* In-Zn-O in the amorphous phase (In:Zn at. ratio 2:1), O atom (bonded to 4 In at 2.11 to 2.40 Å), sample 5, generated by quenching, no defect introduced: HSE06 on r²SCAN geometries (remark: such values missed their lab check; a learned potential made the glass) NQCC C_Q for ¹⁷O 3.04 MHz
* bare AlN(10-10), I atom (in H2ISi; bonded to Si, and to Al of the surface) of reacted SiH2I2 (split into H2ISi (on Al and N) and I (on Al)), coverage 1.08 per nm²: r²SCAN ΔSCF on r²SCAN+rVV10 geometries (remark: its lab check passed, but had no case like this; other products may be lower) I 3d5/2 binding energy (referenced to the vacuum level of the adsorbate-free surface, calibrated to one measured line) 625.31 eV
* the reaction Al(N(CH3)2)(acac)* → Al(N(CH3)2)* + acac* on Al/Cu-terminated θ-CuAl2(101), acac: acetylacetonate: RPBE//rev-vdW-DF2 (remark: DFT didn't follow the whole path) intrinsic activation energy of the surface step, from the adsorbed reactant 1.19 eV
* reaction Ru(cymene)(chd)* → Ru(cyclo[C(C(CH3)2)CHCHC(CH3)CHCH])(chd)* + H* on Ru(0001) precovered with 7.5 O per nm², 1.59 nm² cell, chd: 1,3-cyclohexadiene, cymene: p-cymene: harmonic transition-state theory on optB88-vdW//rev-vdW-DF2 (remark: the same calculation in rev-vdW-DF2 missed its lab check on clean surfaces' barriers; any barrier to entering the layer is left out; may be too fast, as any rise to the separated fragments isn't counted) log10 γ (reaction probability per gas-phase collision with the surface, no blocking by the layer, 300 °C) 0.0